Computed values

Al6As5Se (C2/m, no. 12)
functional: HSE06 hybrid DFT
calculated band gap: 0.00 eV

In3TaO4 (Imm2)
functional: r2SCAN0
calculated band gap: 2.69 eV

lutetium bismuth oxide LuBiO3 (Pnma, no. 62), (100) surface plane, 9.1-Å-thick slab
functional: HISS+SOC
calculated band gap: 3.41 eV

FeGeOS (P212121, no. 19)
functional: HSE06 hybrid DFT
calculated band gap: 0.00 eV

BaBiSbB2O7 (R3, no. 146)
functional: HSE06 hybrid DFT
calculated band gap: 3.65 eV

SnGe3RuP4 (P1)
functional: MS-PBEl
calculated band gap: 1.16 eV

Sr6Pt2Au (P-31m), (10-11) surface, 9.5 Å film
functional: HSE06 hybrid DFT
calculated band gap: 0.00 eV

Li4SrBi2 (R-3m), (11-20) surface, 4.8 Å film
functional: HSE12+SOC
calculated band gap: 0.92 eV

PdAg4Sn (C2/m)
functional: HSE06 hybrid DFT
calculated band gap: 0.00 eV

Ti3Ir2NiSi3 (P-62m)
functional: MVS
calculated band gap: 0.00 eV

K2PbSSe (P21/m, no. 11), (010) surface plane, 4.3-Å-thick slab
functional: HSE06 hybrid DFT
calculated band gap: 2.96 eV

Lu2SbPO8 (P-42m, no. 111)
functional: DD-PBE0
calculated band gap: 5.33 eV

Pt-Ag compound PtAg3 (I4/mmm, no. 139), (100) surface plane, 8.1-Å-thick slab
functional: HSE06 hybrid DFT
calculated band gap: 0.00 eV

Ce-Pt-In compound Ce2Pt2In (P4/mbm, no. 127)
functional: DFT (PBEsol)
calculated band gap: 0.00 eV

manganese tin selenide MnSnSe4 (P2/m, no. 10)
functional: r2SCAN+rVV10
calculated band gap: 0.00 eV

Au2Ag8In (C2/m)
functional: SOGGA
calculated band gap: 0.00 eV

hafnium titanium nitride Hf5TiN5 (C2/m, no. 12), (100) surface plane, 4.7-Å-thick slab
functional: HSEsol
calculated band gap: 0.00 eV

Zr-Pd-Al compound ZrPd4Al3 (R-3m, no. 166), (10-10) surface plane, 6.3-Å-thick slab
functional: HSE06 hybrid DFT
calculated band gap: 0.00 eV

Mg-Hf-Zr compound MgHf4Zr5 (P4/mmm, no. 123), (110) surface plane, 8.9-Å-thick slab
functional: HSE06 hybrid DFT
calculated band gap: 0.00 eV

strontium zinc mercury oxide Sr2ZnHgO4 (P2/m, no. 10)
functional: DFT (PBEsol)
calculated band gap: 2.34 eV

MgSnGe2O6 (C2/c, no. 15), (001) surface plane, 5.4-Å-thick slab
functional: HISS
calculated band gap: 5.17 eV

Ti4CuNi (P4/mmm)
functional: HSE12s
calculated band gap: 0.00 eV

Pd3Te2 (Ibam), (010) surface, 16.4 Å film
functional: HSE06 hybrid DFT
calculated band gap: 0.00 eV

Ta2Mo2CN (P-3m1)
functional: HSE06 hybrid DFT
calculated band gap: 0.00 eV